Task: estimate the HSE06 ΔSCF on r2SCAN+rVV10 geometries result for a C atom (bonded to 3 H and C; 2.3 Å above the adsorbate-free surface's top heavy atom) of intact adsorbed GaEt3 on silanol-terminated SiO2 (α-cristobalite, (101) face) with 4.9 single ≡Si–OH sites per nm² (surface concentration Γ = 0.61 nm⁻²) (remark: its lab check passed, but had no case like this).
Answer: carbon 1s ionisation energy referred to the adsorbate-free surface's vacuum level after calibration against a single measured line 290.01 eV